Compound, Symmetry, Case, Method, Remark, Result
Ti3WIn2, P4/mmm, -, DFT (LDA), -, computed bandgap energy 0.0 eV
Pd5SbGe, P4/mmm, -, DFT-PBEsol, -, c33 229.8 GPa; c44 53.70 GPa; Poisson's ratio from the Hill-averaged bulk and shear moduli 0.365; vL (polycrystal) 4.712 km/s; transverse acoustic velocity vT in polycrystalline form 2.170 km/s; elastic Debye temperature θD 289.4 K
Ba4SbI5, C2/m, -, DFT-PBEsol, "doubtful: differences from other cells or methods may come from unequal k-meshes, smearings or other settings", mean high-frequency relative permittivity 4.549
RhSi2, Fm-3m, -, DFT-r2SCAN, -, atomic volume 15 Å3/atom
Na2CdGeS4, I-4, -, DFT-PBEsol, -, static dielectric constant ε0 8
B11 TiAg, P4/nmm, uniaxial strain ε = +1.6% along [110], MACE-MPA-0 (machine-learned potential), without LO-TO splitting, ω_max(Γ) 280 cm-1
Pb4CdSTe4, R-3m, uniaxial strain ε = +3% along [1-100], DFT-PBEsol, -, lowest optical phonon frequency at Γ (imaginary shown as negative) 30.18 cm-1
Zn5OSe4, I-4m2, -, DFT-PBEsol, -, electron band mass 0.09 m₀